First-principles data

cubic double perovskite Ba2ScTaO6 by r2SCAN => O2 release energy 11.15 eV per molecule, first-step weight loss due to O2 release 8.0 %
RbCr3O8 (C2/m) by r²SCAN+U => O2 release energy 1.21 eV per molecule, first-step weight loss due to O2 release 9.7 %